First-principles data

r²SCAN+rVV10 run on densified non-crystalline SiO2, reaction Si-O + HF → Si-F + H-O of one molecule with one Si-O bond, attack on the Si of an SiO4 unit at one 1.65 Å bond chosen for a low saddle point, leaving O shared by 2 Si with a bridging angle of 123° (remark: this method missed its lab check on reaction energies; the glass is a bond-switching model) finished: free energy of reaction (each gas at 1 bar, 25 °C) = -0.72 eV, free energy of reaction (each gas at 1 bar, 400 °C) = -0.18 eV, free energy of reaction (each gas at 1 bar, 900 °C) = 0.51 eV
PBEsol ΔSCF on HSE06 geometries run on amorphous Al2O3 on amorphous In3GaZn2O8, O atom (bonded to 1 H at 1.01 Å, 1 Zn at 2.05 Å and 2 In at 2.19 to 2.34 Å; bonded to the added H; 4.0 Å into the amorphous In3GaZn2O8 from the interface) at an O vacancy with added 2 H (charge +4; 5.7 Å into the amorphous In3GaZn2O8 from the interface) in a stack (remark: atoms' shifts narrowly missed their lab check; one small model of the interface; includes a wider rearrangement of the stack; the passivant doesn't stay bonded at the defect; the defect has rebonded away from its first site) finished: core-level O 1s binding-energy shift (relative to the same atom without the defect) = 2.42 eV, initial-state part of the O 1s shift (relative to the same atom without the defect) = 1.89 eV, final-state (screening) part of the O 1s shift (relative to the same atom without the defect) = 0.53 eV
HSE06 + a hydrogenic model with r²SCAN's band mass run on zinc-blende indium(III) antimonide (No. 216), interstitial Cl (remark: an unsure finite-size correction; a lower state may be missing; spin-orbit coupling matters here, and is left out; this method missed its lab check) finished: transition level above valence band (+1/0) = 0.36 eV, transition level below conduction band (+1/0) = 0.00 eV
transition-state theory with Eckart tunneling on PW6B95-D3(BJ)//ωB97X-D3(BJ) run on vapor-phase ligand metathesis of SiBr4 with SiH3N(CH3)2 giving SiBr3N(CH3)2 and SiH3Br (remark: not checked against measurements; part of the path wasn't followed, so the barrier may be higher) finished: log10 of the rate constant in cm³ molecule⁻¹ s⁻¹ (100 °C, high-pressure limit) = -25.9, log10 of the rate constant in cm³ molecule⁻¹ s⁻¹ (200 °C, high-pressure limit) = -23.8, log10 of the rate constant in cm³ molecule⁻¹ s⁻¹ (300 °C, high-pressure limit) = -22.4, log10 of the rate constant in cm³ molecule⁻¹ s⁻¹ (400 °C, high-pressure limit) = -21.4
PBE0-D3(BJ)//ωB97X-D3(BJ) run on gas-phase ion-pair formation e⁻ + CuCp(py) → Cu(py)⁺ + Cp⁻ + e⁻, py: pyridine (remark: not checked against measurements) finished: thermochemical threshold energy at 0 K = 6.93 eV
r²SCAN with a full core hole run on amorphous In-Ga-Zn oxide (In:Ga:Zn = 5:1:6), O atom (neighbours Zn at 1.89 Å (which has 4 O), Zn at 1.91 Å (4 O), Zn at 2.07 Å (3 O), In at 2.21 Å (7 O); 2.88 Å from the defect) at an O vacancy (charge 0; the missing O was bonded to 1 In and 3 Zn; nearest metals In at 1.5 Å, Zn at 1.5 Å, Zn at 2.4 Å, Zn at 2.9 Å and In at 3.5 Å), 1 eV broadening, energy scale calibrated to ZnO's measured peak (remark: not checked against measurements; a learned potential made the glass; it may ionize in a larger cell) finished: peak cross-section of the O K-edge absorption (1st of 4 peaks) = 1.11 Mb, peak cross-section of the O K-edge absorption (2nd of 4 peaks) = 0.71 Mb, peak cross-section of the O K-edge absorption (3rd of 4 peaks) = 0.45 Mb, peak cross-section of the O K-edge absorption (4th of 4 peaks) = 0.43 Mb
rev-vdW-DF2 run on *SiH3OH → *SiH2OH + *H over W(110) (remark: not checked against measurements) finished: reaction energy (each species adsorbed separately) = -0.35 eV
LAK on r²SCAN geometries run on non-crystalline InGaZnO4, O atom (bonded to 1 In, 1 Ga and 1 Zn; 2.78 Å from the defect) at an O vacancy holding one H (charge -1; as H on metal; the missing O was bonded to 3 In and 1 Ga; nearest metals Ga at 1.5 Å, Zn at 1.9 Å, Ga at 2.2 Å, Zn at 3.2 Å and Ga at 3.3 Å) (remark: such values missed their lab check; a learned potential made the glass; metals trap two of the electrons, and in HSE06 such forms are almost never as stable as charge +1) finished: quadrupole coupling C_Q of ¹⁷O = 4.94 MHz
PBE0-D3(BJ)//ωB97X-D3(BJ) run on gas-phase dissociative ionization e⁻ + nacnac → CH3NC(CH3)CHC(CH3)N + CH3⁺ + 2 e⁻, parent molecule: the neutral radical of the N,N'-dimethyl-2,4-pentanediiminato ligand (remark: not checked against measurements) finished: thermochemical threshold energy at 0 K = 12.97 eV
scalar-relativistic MP2 run on isolated neutral B–Bi atom pair, state: lowest found, energy reference: free atoms (remark: not checked against measurements; lacks spin-orbit coupling, which matters here) finished: interaction energy (0.8 Å apart) = 146.4 eV, interaction energy (0.9 Å apart) = 91.51 eV, interaction energy (1 Å apart) = 58.22 eV, interaction energy (1.1 Å apart) = 37.20 eV, interaction energy (1.2 Å apart) = 23.47 eV, interaction energy (1.3 Å apart) = 14.32 eV
RPBE//rev-vdW-DF2 run on decomposition of chemisorbed or physisorbed CH3C(CH)O to surface-bound CH3CCH and O on Ni/Si-terminated NiSi(111) (remark: not checked against measurements) finished: reaction energy (each species adsorbed separately) = -0.68 eV
r²SCAN on r²SCAN+rVV10 geometries run on TiN(111), with a full layer of O in the places of the next N, and H on one O in three, O atom (in HO2; bonded to H and O, and to Ti of the surface) of reacted O2 (turned into HO2 (with H from the slab, on Ti)), coverage 1.08 per nm² (remark: an idealized termination; other products may be lower) finished: Bader charge of O (ground state) = -0.67 e, Bader charge of O (with the core hole, counting its charge) = -0.60 e, adsorbate's gain of Bader electrons with the core hole (which overstates the charge transfer) = 0.86
HSE06 on r²SCAN geometries run on amorphous InGaZnO_x (In/Ga/Zn molar ratio 1/3/6), O atom (bonded to 1 In, 1 Ga and 1 Zn; 3.95 Å from the defect) at an O vacancy (charge 0; the missing O was bonded to 1 Ga and 2 Zn; nearest metals Zn at 1.6 Å, Ga at 1.6 Å, Zn at 2.2 Å, Zn at 2.6 Å and Ga at 3.3 Å) (remark: such values missed their lab check; a learned potential made the glass) finished: quadrupole coupling C_Q of ¹⁷O = 5.49 MHz
r²SCAN+rVV10//rev-vdW-DF2 run on an adlayer of atomic Rh on Si-terminated MnP-type RhSi(011) (axes b < a < c), 1.58 nm² cell (remark: not checked against measurements) finished: mean formation energy per adsorbate (0.6 per nm², against Rh(s)) = 0.77 eV
ωB97X-D3(BJ) run on gaseous ZrF4(C2H4)⁻, doublet, anion of: (ethylene)tetrafluorozirconium finished: largest F-Zr-F angle = 169 degrees
RPBE//rev-vdW-DF2 run on the reaction CH2CCHC* → CH2CCC* + H* on Sc/Si-terminated ScSi(010) (axes c < a < b) finished: activation barrier from the adsorbed reactant = 1.27 eV
PBEsol on r²SCAN+rVV10 geometries run on perovskite cell of 8 SrTiO3 units with 4 of its strontium atoms replaced by calcium, (110) epilayer with +2% biaxial strain, single SQS realization, P1 symmetry, pseudocubic lattice constants a ≤ b (remark: not checked against measurements; for one orientation of the dopants) finished: mean Born effective charge of Sr along a = 2.52 e, mean Born effective charge of Sr along b = 2.64 e, mean Born effective charge of Sr along c = 2.51 e, mean Born effective charge of Ca along a = 2.51 e, mean Born effective charge of Ca along b = 2.49 e, mean Born effective charge of Ca along c = 2.60 e
ωB97X-D3(BJ) run on activated complex in the gas-phase reaction between SiCl(CH3)3 and cyclic NHSiH2NHSiH2 yielding Si(CH3)3(NHSiH2NHSiH2Cl), singlet path; second reactant: a molecular model of a silazane ring of two Si; surface modeled: silicon nitride finished: magnitude of the imaginary frequency = 146 cm-1, total Hirshfeld charge on the first reactant's atoms = -0.12 e
r²SCAN+rVV10 run on van der Waals stack of 5 WSe2 monolayers in AbA-BcB-AbA-CaC-AcA registry, stacking listed bottom to top, anions in uppercase (remark: not checked against measurements) finished: mean electrostatic potential at layer 5's atoms minus layer 4's (from the bottom) = -6.8 mV, electron transfer upward from layer 4 to layer 5 = 0.11 ×10¹² cm⁻²
rev-vdW-DF2 on r²SCAN+rVV10 geometries run on one Ar atom on free-standing monolayer h-BN with a divacancy (remark: r2SCAN+rVV10 missed its lab check on the few such cases measured) finished: adsorption energy (in its physisorption well, negative if bound) = -0.093 eV
rev-vdW-DF2 run on 1,3-cyclohexadiene dissociation (C6H8* → cyclo-CCHCH2CH2CHCH* + H*) on Co(0001), chd: 1,3-cyclohexadiene finished: C-H distance in the transition state (breaking bond) = 1.70 Å, magnitude of the transition state's imaginary frequency (rigid slab) = 837 cm-1, net Bader charge on the adsorbate in the transition state = -0.56 e, zero-point correction to the forward barrier = -0.16 eV
r2SCAN meta-GGA run on Al7GaN8 (No. 8), B on the Ga site, ordered alloy finished: distance from the B atom to its nearest neighbour, N (charge +1) = 1.63 Å, displacement of the B atom from the lattice site (charge +1) = 0.09 Å, distance from the B atom to its nearest neighbour, N (charge 0) = 1.66 Å, displacement of the B atom from the lattice site (charge 0) = 0.01 Å
r²SCAN+rVV10 run on Ir(111) surface carrying 5.2 adsorbed iodine atoms per nm², with no termination before adsorption, removal of one surface atom as IrI3(g), surface area of 0.76 nm² per cell (remark: not checked against measurements; an upper bound) finished: removal energy (at the easiest site found, with any ligands taken from the surface) = 9.85 eV
r²SCAN-D4/SMD//B3LYP-D4 run on F⁻ attack on Si(CH2SiH3)(OH)2-CH2SiH3 (a cluster representing SiC or SiCO) with Si–C cleavage in water, with 3 extra explicit water molecules and 1 M etchant, via an associative route (remark: this method missed its lab check) finished: Gibbs energy of the reactant complex relative to the separated reactants (25 °C) = 10.7 kJ/mol, Gibbs energy of the first transition state relative to the separated reactants (Si-F forms, 25 °C) = 51.2 kJ/mol, Gibbs energy of the intermediate relative to the separated reactants (adduct, 25 °C) = 48.5 kJ/mol, Gibbs energy of the second transition state relative to the separated reactants (Si-C breaks and H transfer, 25 °C) = 134.3 kJ/mol, Gibbs energy of the product complex relative to the separated reactants (25 °C) = -62.3 kJ/mol
DLPNO-CCSD(T)/CBS//B3LYP-D4 plus ωB97M-V/SMD solvation run on Si–F bond scission by OH⁻(aq) in the Si(SiH3)3–F cluster representing a halogen-etched Si surface, with 3 extra explicit water molecules and 1 M etchant, via an associative route (remark: this method missed its lab check; rough, as its top isn't a saddle) finished: Gibbs energy barrier at 25 °C (largest rise from the reactants or any minimum reached first) = 28.2 kJ/mol, log10 of the Eyring rate per bond in s⁻¹ (25 °C, 1 mol/L of etchant) = 7.9
HSE06 on r²SCAN geometries run on amorphous InGaZnO_x (In/Ga/Zn molar ratio 2/3/1), O atom (neighbours Ga at 1.84 Å (which has 4 O), Zn at 1.99 Å (5 O), In at 2.11 Å (5 O); 2.63 Å from the defect) at interstitial H (charge 0; as H on metal; nearest metals Zn at 1.9 Å, Zn at 1.9 Å, In at 2.8 Å, In at 3.0 Å and Ga at 3.2 Å) (remark: a learned potential made the glass; this form is never the stable one in HSE06) finished: net s spin on the atom (in its PAW sphere) = 0.002 electrons, net p spin on the atom (in its PAW sphere) = 0.064 electrons
r²SCAN+rVV10 run on polar Pca2₁ phase of Hf0.5Zr0.5O2 with 3.12 cat.% Sr and compensating vacancies on 1.56% of O sites, zero stress, one Zr16Hf15SrO63 SQS supercell, coherent switching path through the t-phase finished: volume per cation site (at the transition state) = 33.88 Å³, theoretical band gap (at the transition state) = 4.30 eV
ωB97M-V//r²SCAN+rVV10 run on a-HfO2 with a surface OH coverage of 6.7 per nm², reaction O-H* + Ru(EtCp)2 → O-Ru(EtCp)* + EtCpH (Ru(EtCp)2 = bis(ethylcyclopentadienyl)ruthenium) at a full inhibitor layer of acetylacetone (enol) (bound by Hacac + OH* → C5H7O2* + H2O; 3.3 per nm²), A = 1.19 nm² per cell (remark: not checked against measurements; a higher saddle may lie on the way; a surface atom is drawn up, over an unknown barrier; an unconfirmed saddle; one patch of a glass that a learned potential made) finished: transition-state energy (relative to the separated reactants) = 4.11 eV, shift of the transition-state energy by the inhibitor (inhibited less uninhibited surface, each at its best site) = 3.20 eV
r2SCAN meta-GGA run on 4H-SiC (P63mc), Sn on C's site, 4H polytype, hexagonal (h) C site, charge +1, 1 unpaired electron (remark: rough, as its electronic state depends on the k-points) finished: distance from Sn to Si (the 2 nearest Si) = 2.29 Å, stretching force constant between Sn and Si (the 2 nearest Si) = 17.0 eV/Å², distance from Sn to Si (the 3rd nearest Si) = 2.30 Å, stretching force constant between Sn and Si (the 3rd nearest Si) = 15.1 eV/Å², distance from Sn to Si (the 4th nearest Si) = 2.35 Å, stretching force constant between Sn and Si (the 4th nearest Si) = 12.5 eV/Å²
r²SCAN+rVV10 run on pyrrolidine adsorbed on bare Cu(111), molecularly adsorbed at 1.14 per nm² finished: net Bader charge on the adsorbate = 0.05 e, work function change on adsorption = -1.30 eV
HSE06 on r²SCAN geometries run on a-In-Ga-O (cation ratio In:Ga = 3:1), O atom (bonded to 2 In and 1 Ga; 2.80 Å from the defect) at an O vacancy holding two H (charge 0; as two H on metals; the missing O was bonded to 1 In and 2 Ga; nearest metals Ga at 1.8 Å, In at 2.2 Å, Ga at 2.5 Å, Ga at 2.9 Å and Ga at 3.5 Å) (remark: such values missed their lab check; a learned potential made the glass) finished: quadrupole coupling C_Q of ¹⁷O = 4.67 MHz
PBEsol + dilute-defect thermodynamics run on Mo3Al8 (No. 12), interstitial Mo, with one Al atom displaced from its lattice site, β = 101° (remark: not checked against measurements) finished: effective formation energy at low temperature (stoichiometric crystal) = 5.45 eV